Computed values

Crystal & System & Method & Remark & Result \\
\hline
elemental silicon & gallium on a lattice site paired with sulfur on a lattice site (Ga(Si)–S(Si)), charge 0, spin 1/2, about C3v symmetry, nucleus: Si with 3 Si at 2.35 Å and 1 S at 2.39 Å, with the most spin, mean of 3 alike & r2SCAN on HSE06 geometries & probably depends on the cell's size; the isotropic part lacks core polarization & isotropic part of the ²⁹Si hyperfine tensor -40.1 MHz; anisotropic ²⁹Si hyperfine constant b (A∥ = a + 2b) -11.3 MHz \\
atomic nitrogen on the bare ZrN(100) surface & adsorbate surface density 0.73 × 10¹⁸ m⁻² & rev-vdW-DF2 & the same calculation in r2SCAN+rVV10 missed its lab check & adsorption energy, negative when adsorption is favourable -4.58 eV; E_ads (vs. ½ N₂) 0.58 eV \\